Simulation summary

Calculations on ordered Hf0.25Zr0.75O2 (space group Amm2, #38) (-1% biaxial strain in the (001) plane) with PBE yield a lattice constant a of 3.572 Å, a lattice constant b of 7.145 Å, a lattice constant c of 10.56 Å, a density of 7.148 g/cm³, a mean distance to the nearest neighbour of 2.062 Å and a shortest distance from Zr to its first shell of neighbours of 2.061 Å.
With r2SCAN, we obtain for CuMg3O4 (space group Pm-3m, #221) (+1% biaxial strain in the (001) plane) a volume of 9 Å³ per atom.
With PBE, we obtain for Ru2PbSrO6 (space group I-42m, #121) a density of states within about 0.2 eV of the Fermi level of 0.487 states/eV per atom, a spin polarisation near the Fermi level of -33.29 % and a largest spin moment on one atom of 0.965 μB.
Calculations on PtPd2NiSi4 (space group Pm) with MACE-MPA-0 (machine-learned potential) yield a formation energy of -0.6 eV per atom.